Calculated properties

At the PBE level, a Ga-for-Al substitution (GaAl) (next to 7 Al and 5 Ni) in Ni3Al5 (space group C2/m) (1 in 20) shows a DOS within ~0.4 eV of EF of 0.410 states/eV per atom.
At the AM05 level, Sr2AgO4 (space group I4/mmm) (remark: doubtful) shows a DOS within ~0.2 eV of EF of 0.211 states/eV per atom.
At the LDA level, a 2D slab of MoSTe (space group Cm) (2 layers) shows an E_vac − E_VBM of 5.08 eV.
According to r2SCAN, a Hf-for-Zr substitution (HfZr) in D019 ZrNi3 (space group P63/mmc) (25% Hf) has a lattice constant a of 5.260 angstrom, a c-axis length of 4.262 angstrom, an average distance from the dopant site to its 12 nearest neighbors of 2.651 angstrom and a volume change per atom of -0.461 %.
At the PBE level, the (10-10) wurtzite AlP surface (space group P63mc) (10.1 Å film) shows an E_vac − E_VBM of 5.70 eV.
According to r2SCAN, a neutral Se-on-In antisite defect (SeIn) (next to 4 Se and 2 Te) in ordered InTe0.5Se0.5 (space group P4/mmm) (32-atom cell) has a DOS within ~0.4 eV of EF of 0.348 states/eV per atom.
At the PET-OMat-S+D3(BJ) (machine-learned potential) level, a neutral vacancy on the Te sublattice (VTe) in ordered WS1.5Te0.5 (space group P3m1) (24-atom cell, from the pure elements) shows a formation energy of 1.87 eV.
According to PBE+D3(BJ), ordered InSe0.75S0.25 (space group Pm) has a hole effective mass (harmonic mean over directions) of 0.132 m_0, a G_Hill of 15.04 GPa, a polycrystalline Young's modulus (Hill) of 38.16 GPa and a Voigt-Reuss-Hill Poisson ratio ν_VRH of 0.269.